Computed values

r2SCAN meta-GGA gives an ordered substitutional alloy with P occupying 1/16 of the Mo sites in molybdenum (Mo) (Im-3m) (Mo15P (Pm-3m), neutral cell, [100] uniaxial tension with lateral and shear stresses relaxed) (remark: not checked against measurements; earlier instabilities weren't tested) an ideal tensile strength (first maximum of the true stress) of 24.9 GPa, an engineering tensile strain at peak stress of 12.5 % and a solute-induced relative change in the host's ideal strength in tension of -20.9 %.
HSE06 on r2SCAN geometries predicts that a Ga atom (bonded to 4 O; to 5 O without the defect; 3.47 Å from the defect) at interstitial H (charge +1; as a hydroxyl; nearest metals Zn at 2.4 Å, Zn at 2.5 Å, Ga at 2.6 Å, Zn at 2.7 Å and Ga at 3.0 Å) in Ga-Zn-O in the amorphous phase (Ga:Zn at. ratio 2:1) (remark: such values missed their lab check; a learned potential made the glass; includes a lasting rearrangement of the glass) has a gallium-71 quadrupolar coupling C_Q of -8.4 MHz.